Calculated properties

D019 Mg0.75Cd0.25 | r2SCAN+rVV10 | formation energy -0.08 eV atom⁻¹ [measured: formation enthalpy -22.6 kJ/mol for Mg3Cd (298 K)]
Y3Ga5O12 (space group Ia-3d) | r2SCAN | formation energy -2.82 eV atom⁻¹